MgPdF6 [R-3] | PBE0 | computed lowest direct bandgap: 5.06 eV | mass density: 4.02 g/cm³ | energy relative to the most stable decomposition products: -82 meV/atom; vs observed: density 4.21 g/cm³ (LiSbF6 type, X-ray)
Al15BiAg16Te8Se24 (112) surface [No. 1] | DFT (r2SCAN) | surface energy: 0.35 J/m2
Cd2CaAs2 [No. 164] | DFT (r2SCAN) | formation energy of the most stable exchange antisite pair: 1.62 eV
Pd4Ca4Si3 [No. 15], V_Ca^0, at the Ca-rich extreme | DFT (r2SCAN) | formation energy: 2.20 eV
312 MAX phase SnTi3C2 | r2SCAN+rVV10 | magnetization M: 0.00 μB/atom
BiGe3Te6 (10-2) surface [No. 11] | r2SCAN+rVV10 (remark: perhaps lowered by a distortion) | surface energy: 0.25 J/m2
ordered LiTa0.25Nb0.75O3 [No. 146], Hf_Ta | the study of a defect (r2SCAN, along one configuration coordinate) | FWHM of the defect emission band at 300 K: 0.71 eV | defect Huang-Rhys factor S: 23.4
silver tetrachloroaurate [No. 15], scheme: MBD-FI, parts: layers | HSE06+MBD-FI (on r2SCAN+D4's structures) | HSE06 exfoliation energy per unit area with many-body dispersion (MBD-FI): 9.1 meV/Å^2
Cu4Al4MoO32S7 (11-1) surface [No. 8] | DFT (r2SCAN) | surface energy: 0.42 J/m2
Ir3Ba2O9 (110) surface [No. 197] | RPBE | energy of hydrogen adsorption with the revised Perdew–Burke–Ernzerhof (RPBE) functional: -0.89 eV | energy of adsorption of CH3 (GGA-RPBE): 0.44 eV | ΔE(*H) − ΔE(*CH3) (GGA-RPBE): -1.33 eV
Sc3SbTe2 (103) surface [No. 71] | r2SCAN+rVV10 | vacuum work function: 3.50 eV
GaMn3C [No. 221] | DFT (r2SCAN) | K_0: 115 GPa
GaPd2Ba [No. 59] | r2SCAN+rVV10 | magnetization M: 0.00 μB/atom
Tl9SmTe6 [I4/m] | r2SCAN+rVV10 | cell volume per atom: 32.8 Å3/atom
NiRhP [P4/nmm] | DFT (r2SCAN) | E_form: -0.70 eV per atom
ordered CuIn0.5Ga0.5S2 [No. 82] | DFT (r2SCAN) | E_form: -0.67 eV per atom
orthorhombic barium orthosilicate [No. 62] | DFT (r2SCAN) | computed band gap: 5.40 eV
Rh2NiTi (111) surface [No. 123] | DFT (r2SCAN) | vacuum work function: 4.73 eV
Hf8C3N2 (111) surface [No. 12] | DFT (r2SCAN) | vacuum work function: 3.43 eV
AgMg2InSe4 [Cm], (20-1) surface | r2SCAN+rVV10 | surface energy: 0.51 J/m2
PbNiCe [No. 62], elements: metals | DFT (r2SCAN) | formation energy of the most stable exchange antisite pair: 1.36 eV
silica [No. 122] | r2SCAN+rVV10 | splitting between the lowest and next conduction bands at the conduction band minimum: 3.08 eV | closest approach in energy of the top valence band to the next lower band around the VBM: 0.00 eV | smallest principal effective mass of holes: 4.62 m0 | effective hole mass m_h* along the direction of largest mass: 6.03 m0 | splitting between the spin-up and spin-down valence band maxima: 0.00 eV | vertical energy spacing from the valence band edge to the next band below: 0.00 eV
Ag2Ga2Te3Se [C2], (210) surface | r2SCAN+rVV10 | surface energy: 0.45 J/m2
copper cadmium tin sulfide [No. 82] | hybrid DFT (HSE06) | computed lowest direct bandgap: 1.05 eV | computed electronic band gap E_g with SOC included: 1.04 eV; vs observed: Cu2CdSnS4 (stannite, I-42m): band gap 1.24 eV (300 K, direct, average or recommended value), band gap 1.29 eV (direct)